First-principles data

At the r2SCAN meta-GGA level, KNpB12 (space group Fm-3m) shows a density of states at the Fermi level with spin-orbit coupling of 0.04 per eV per atom. According to r2SCAN meta-GGA, Hf3Zr3VBi2 (space group P-62m) has a density of states at the Fermi level with spin-orbit coupling of 0.71 per eV per atom. At the r2SCAN meta-GGA level, Hf2Ni6Ge (space group P-3m1) shows a density of states at the Fermi level with spin-orbit coupling of 0.61 per eV per atom. At the r2SCAN meta-GGA level, Ca2Sn (space group P63/mmc) shows a density of states at the Fermi level with spin-orbit coupling of 0.09 per eV per atom.